First-principles data

Within AM05, Pd6Au2CdAg3 (space group I4mm) (remark: doubtful: it includes the strain energy of another functional's geometry) is found to have a heat of formation of -0.10 eV atom⁻¹.
AuCuF$_6$ (space group R-3, #148) was studied in rev-vdW-DF2, where its heat of formation equals -1.20 eV atom⁻¹.
AgScS$_2$ (space group P3m1, #156) was studied in DFT-PBEsol, where its heat of formation equals -1.24 eV atom⁻¹.
Lu$_3$ScIn$_4$ (space group I4/mmm, #139) was studied in DFT-PBEsol, where its heat of formation equals -0.45 eV atom⁻¹.